First-principles data

one O atom filling a single Sc vacancy 0.2 Å beneath the Al/Sc-terminated (111) facet of Al3Sc, O displaced from the lattice site after relaxation | RPBE on rescaled rev-vdW-DF2 geometries (remark: the same calculation in rev-vdW-DF2 missed its lab check on pure metals; metastable, as a structure with a displaced host atom lies lower) | ΔE for host + H2O(g) → host with O replacing one Sc + H2(g) + Sc(s) 0.91 eV | segregation energy E_seg with respect to the same type of site at a depth of 4.9 Å (negative if this site is favoured) -1.14 eV
substitutional Gd on the Hf site with a paired O vacancy at the 180° domain boundary on the (010) plane in polar Pca2₁ Hf0.5Zr0.5O2, wall migration path with O inside its original cation tetrahedron, cation layers stacked alternately along c, same tetragonal pattern and aligned polar layers across the wall, defect (q = +1) on nonpolar parent sites (0, 0, 0) and (0.25, -0.25, 0.25), O site of coordination number 3, one defect for every 53 Å² of wall | PBEsol on r2SCAN+rVV10 geometries (remark: not checked against measurements) | domain-wall motion barrier without the defect, for the same wall area 0.127 eV
ZrO2 (polar orthorhombic Pca2₁) doped with Sc on 12.5% of the cation sublattice and charge-balanced by vacancies on 3.12% of O sites, unstressed, one Zr28Sc4O62 SQS, +P to −P along the lowest unconstrained path located, 32 f.u. switched | r2SCAN (remark: not checked against measurements; the polar phase is strongly distorted) | polarization switching barrier 10.3 meV per formula unit
SiOCH, modeled as methylated amorphous SiO2 with 2.8 Si-CH3 and 1.4 OH per nm², inhibitor layer of (diethylamino)trimethylsilane (bound by SiMe3(NEt2) + H* → SiC3H9* + C4H11N), 1.45 nm² periodic slab model | ωB97M-V//r2SCAN+rVV10 (remark: r2SCAN+rVV10 missed its lab check on layers' densities and losses; another form might fill its gaps; one patch of a glass that a learned potential made; the slab may have a lower form) | stepwise reaction energy per added molecule for a coverage increase from 0 to 0.7 molecules/nm² -1.06 eV | stepwise reaction energy per added molecule for a coverage increase from 0.7 to 1.4 molecules/nm² 0.11 eV
monoclinic P21/c HfO2 with 3.12% cation-site Ca doping and 1.56% of O sites vacant for charge compensation, Hf31CaO63 SQS supercell, one configuration, matched to the polar phase's (001) plane at -1% biaxial strain, own lowest-energy orientation | r2SCAN+rVV10 (remark: not checked against measurements) | total energy relative to the ferroelectric orthorhombic (Pca2_1) film -28.6 meV per formula unit
beta-N4Si3, (C_{Si} + Al_{Si}) complex, charge 0, spin 1/2, about C1 symmetry, nucleus: N with 2 Si at 1.72 Å, with the most spin | r2SCAN on HSE06 geometries | quadrupolar coupling constant C_Q for nitrogen-14 4.62 MHz | net unpaired spin inside the atomic Voronoi polyhedron 0.720 electrons
the Σ17 (334)[1-10] symmetric tilt grain boundary in fcc Ag | RPBE (remark: the same calculation in r2SCAN missed its lab check; a lower structure may exist; may depend on the cell's size) | interfacial energy of the grain boundary 0.268 J m-2
amorphous Al2O3 with 7.2 OH per nm² plus the O-MoOCl3* groups left by O-H* + MoOCl4 → O-MoOCl3* + HCl, reaction MoOCl3* + H2 → MoHOCl2* + HCl, 1.11 nm² periodic slab model | rev-vdW-DF2//r2SCAN+rVV10 (remark: not checked against measurements; one patch of a glass that a learned potential made; the slab has a lower form) | activation energy E_a referenced to the adsorbed state 0.99 eV | energy of the transition state with respect to the separated reactants 0.89 eV | final-state energy with products adsorbed, relative to reactants at infinite separation 0.64 eV | ΔE, separated reactants → separated products 0.99 eV | desorption energy E_des of the gas-phase product 0.35 eV
the reaction Ti(N(CH3)2)4* → Ti(N(CH3)2)3* + N(CH3)2* on Si-terminated C54-TiSi2(111) precovered with 8.8 Cl per nm², 1.82 nm² cell | harmonic transition-state theory on rev-vdW-DF2 (remark: this method missed its lab check on clean surfaces' barriers; the surface itself rearranges; the layer rearranges into a higher form than its reference, and a lower one may exist; may include a further rebuilding of the surface; any barrier to entering the layer is left out; only an estimate, as no saddle converged; may be too fast, as any rise to the separated fragments isn't counted) | common logarithm of the reaction probability per surface collision from the gas phase at 300 °C, layer blocking not included -10.7
diamond cubic Si, (C_{i} + As_{Si}) complex, total magnetization (μB): 0 for q = +1, 1 for q = 0, metastable minimum for q = 0 | r2SCAN (remark: this method missed its lab check) | transition level ε(+/0) measured from the VBM 0.46 eV | transition level ε(+/0) measured down from the CBM 0.32 eV
Ir(CH2CHCH2)(CH2CCH2) adsorbed on Si-terminated IrSi(011) (axes b < a < c) | rev-vdW-DF2 (remark: this method missed its lab check) | ΔE_f (vs. Ir(s), CH4(g), H2(g)) 4.85 eV
the gas-phase ion-pair formation e⁻ + n-C6H14 → CH3CHCH2CH2CH2CH3⁺ + H⁻ + e⁻, parent molecule: hexane | ωB97M-V//ωB97X-D3(BJ) (remark: not checked against measurements) | thermochemical threshold at 0 K 10.29 eV
Hf0.5Zr0.5O2 (polar orthorhombic Pca2₁) doped with Er on 6.25% of the cation sublattice and charge-balanced by vacancies on 1.56% of O sites, (001) film, +2% biaxial strain, one Hf15Zr15Er2O63 SQS | r2SCAN+rVV10 | ρ 8.037 g/cm³ | ω_eff of the polar phonons 282 1/cm
SiCl4 on Ru(0001)-(1×1)-H with H in fcc hollow sites, molecular adsorbate, areal density 0.99 nm⁻² | r2SCAN+rVV10 | slab deformation energy 0.00 eV | E_def(adsorbate) 0.00 eV | interaction energy between the distorted adsorbate and distorted surface -0.44 eV | nonlocal vdW term of the adsorption energy -0.36 eV | ΔZPE of adsorption 0.01 eV | highest normal-mode wavenumber of the adsorbate in the harmonic approximation 616 1/cm
neutral Zn atom interacting with a neutral Xe atom in vacuum, lowest electronic state found, head-on collision, vs. center-of-mass energy | scalar-relativistic CCSD(T) (remark: not checked against measurements) | turning-point distance for a collision energy of 1000 eV 0.650 angstrom | turning-point distance for a collision energy of 3000 eV 0.4619 angstrom
the reactant complex of the gas-phase protolysis TiCpCl3 + HCOOH → Ti(HCOO)CpCl2 + HCl, singlet | ωB97X-D3(BJ) | Ti–Cl separation for the bond that undergoes scission in the reaction 2.24 angstrom | Mayer bond order of the Ti–Cl bond broken in the reaction 1.01 | H–O separation for the bond that undergoes scission in the reaction 0.98 angstrom | Mayer bond order of the H–O bond broken in the reaction 0.91 | distance between the Ti and O atoms that become bonded in the reaction 3.84 angstrom | Mayer bond order of the Ti–O bond formed in the reaction 0.02